Crystal	Space group	Functional	Elastic tensor component C44 [GPa]	Isotropic Poisson ratio (VRH)	Polycrystalline longitudinal sound velocity [km/s]	Aggregate shear-wave velocity VS [km/s]	Debye temperature from elastic constants [K]
tetragonal Pd₄Cu₃Ga	#139	PET-MAD-S 1.6 (machine-learned potential)	84.75	0.378	4.259	1.888	266.8
LuAgSe2	P-421m	PET-OMat-S+D3(BJ) (machine-learned potential)	34.49	0.279	3.539	1.959	230.2